First-principles data

* HgZnSe2 in Pna21, Li on Hg's site: r²SCAN+rVV10 with HSE06 band edges acceptor ionization energy (0/1−) 0.05 eV, E_CBM - E(0/1−) 1.02 eV
* MgCaSrSbAs in Cmc2_1, vacancy on the Sr sublattice: r²SCAN+rVV10 with HSE06 band edges (remark: further charges may be stable) E(2+/1−) - E_VBM 0.10 eV, E_CBM - E(2+/1−) 1.46 eV, E(1−/2−) - E_VBM 0.21 eV, E_CBM - E(1−/2−) 1.35 eV
* Co3YO6 in C2/m, H interstitial defect: HSE06 E(1+/0) - E_VBM 2.18 eV, donor ionization energy (1+/0) 1.99 eV
* AlTaO4 (aluminium tantalate) in C2/m, substitutional Cl on the O site, site 4i at 0.14 0 0.03: r²SCAN with HSE06 band edges E(1+/0) - E_VBM 4.80 eV, donor ionization energy (1+/0) 0.95 eV
* anti-K2NiF4-type Bi2Ca4O, H interstitial defect: DD-RSH-CAM E(1+/1−) - E_VBM 0.42 eV, E_CBM - E(1+/1−) 1.13 eV
* GaN (gallium(III) nitride), Ga interstitial: r²SCAN with HSE06 band edges (remark: further charges may be stable) E(3+/2+) - E_VBM 1.86 eV, E_CBM - E(3+/2+) 1.34 eV, E(2+/1+) - E_VBM 2.30 eV, E_CBM - E(2+/1+) 0.90 eV, E(1+/0) - E_VBM 3.17 eV, donor ionization energy (1+/0) 0.03 eV
* leiteite zinc metaarsenite, vacancy on the As sublattice, site 4e at 0.01 0.73 0.09: HSE06 E(1−/3−) - E_VBM 3.77 eV, E_CBM - E(1−/3−) 1.07 eV
* Al4C2SeS in I-4, substitutional Si on the Al site: r²SCAN with HSE06 band edges E(1+/0) - E_VBM 2.24 eV, donor ionization energy (1+/0) 0.04 eV
* β-tantalum oxide nitride, substitutional Ni on the Ta site: HSE06 (remark: further charges may be stable) E(2−/3−) - E_VBM 1.73 eV, E_CBM - E(2−/3−) 1.42 eV
* AlGa3P4 in I-42m, H interstitial defect: HSE06 E(1+/1−) - E_VBM 1.31 eV, E_CBM - E(1+/1−) 0.98 eV
* Ba2GeP2 in P2_1/c, H interstitial defect: r²SCAN+rVV10 with HSE06 band edges (remark: further charges may be stable) E(1+/1−) - E_VBM 0.65 eV, E_CBM - E(1+/1−) 0.29 eV
* HfZrO4 (hafnium zirconate) in Pc, substitutional Al on the Hf site, an ordered alloy: PBE0 acceptor ionization energy (0/1−) 1.42 eV
* zincblende SiGe, defect pair of substitutional P on the Ge site and substitutional As on the Si site, an ordered alloy: HSE06 (remark: As_Si–P_Ge(+2) can rearrange into a lower defect; As_Si–P_Ge can rearrange into a lower defect) E(2+/1+) - E_VBM 0.33 eV, E_CBM - E(2+/1+) 0.77 eV
* W3Te2Se4 in P-6m2, Te-on-W antisite defect, site 1a at 0 0 0: DD-RSH-CAM (remark: further charges may be stable) E(2+/1+) - E_VBM 0.23 eV, E_CBM - E(2+/1+) 0.89 eV, E(1+/0) - E_VBM 0.52 eV, donor ionization energy (1+/0) 0.61 eV, acceptor ionization energy (0/1−) 0.89 eV, E_CBM - E(0/1−) 0.24 eV
* 1T-titanium(IV) sulfide, S interstitial: r²SCAN+rVV10 with HSE06 band edges (remark: further charges may be stable) E(4+/0) - E_VBM 0.40 eV, E_CBM - E(4+/0) 0.22 eV
* Ag4Rb2S3 in C2/m, substitutional F on the S site, site 4i at 0.36 0 0.46: HSE06 (remark: further charges may be stable) E(1+/1−) - E_VBM 0.86 eV, E_CBM - E(1+/1−) 0.08 eV